Task: estimate the SevenNet-0 (machine-learned potential) result for Al2CoRh (P4/mmm).
Answer: atomic volume 12.7 Å³/atom

Q: What does PBEsol give for AlGa2N3 (P3m1) (at 9 GPa)?
A: The ΔV/V_0 is -4.164 %.

Q: What does GLLB-SC give for AlInSeTe (P3m1) (-0.8% biaxial strain in the (0001) plane)?
A: The calculated lowest direct band-gap energy E_dir is 1.121 eV.

Q: What does PBEsol give for MoSi4W (C2/m) (+0.75% biaxial strain in the (001) plane)?
A: The calculated band gap is 0.00 eV.

Q: What does PET-MAD-S 1.6 (machine-learned potential) give for NbPF (Cmmm)?
A: The isotropic shear modulus μ (Hill approximation) is 49.52 GPa and the E_Hill is 131.6 GPa.

Task: estimate the PBE result for Li2Ca4HgCd (R-3m).
Answer: stiffness matrix element C33 60.97 GPa and stiffness matrix element C44 13.38 GPa

Q: What does r2SCAN give for Hf2V2CN3 (C2/m) (+2% biaxial strain in the (100) plane)?
A: The cell parameter a is 10.18 angstrom, the b-axis length is 3.156 angstrom, the unit cell dimension c is 5.413 angstrom, the density is 9.939 g/cm^3, the average nearest-neighbor distance is 2.092 angstrom and the smallest first-neighbour distance of vanadium is 2.028 angstrom.

Task: estimate the SevenNet-l3i5 (machine-learned potential) result for O3SiZn (Cm).
Answer: lowest zone-centre optic mode frequency (negative when imaginary) 63.09 cm⁻¹

Q: What does r2SCAN give for α-quartz SiO2 (P3221) (remark: doubtful)?
A: The m_h* (harmonic average over directions) is 3.246 m0.

Task: estimate the PET-OMat-S (machine-learned potential) result for Ge2Y2Te5 (P-3m1).
Answer: atomic volume 32.9 Å³/atom

Q: What does PBEsol give for ε-NTa (P-62m) (-3% biaxial strain in the (0001) plane, other dimensions held)?
A: The average nearest-neighbor distance is 2.038 angstrom, the smallest first-neighbour distance of nitrogen is 2.000 angstrom and the longest N–neighbour distance in the first coordination sphere is 2.114 angstrom.

Task: estimate the MACE-MPA-0+D3(BJ) (machine-learned potential) result for CuPt-ordered Ga2PAs (R3m) (+0.5% uniaxial strain along [11-20]) (remark: without LO-TO splitting).
Answer: highest-frequency Γ mode without LO–TO splitting 347 cm⁻¹

Q: What does PW91 give for MoS4Zr (P-6m2) (+1.6% uniaxial strain along [0001], other dimensions held) (remark: doubtful)?
A: The electronic density of states near the Fermi level (within about 0.2 eV) is 0.154 states/eV per atom.

Q: What does PBEsol give for Ag2ClI (P3m1)?
A: The m_h* (harmonic average over directions) is 0.468 m0.

Q: What does PBE give for F6Li2Sn (P-31m)?
A: The conduction-band effective mass is 0.80 m0.

Q: What does PBEsol give for Ca2O6SnTi (I4/m) (remark: doubtful)?
A: The m_h* (harmonic average over directions) is 2.158 m0.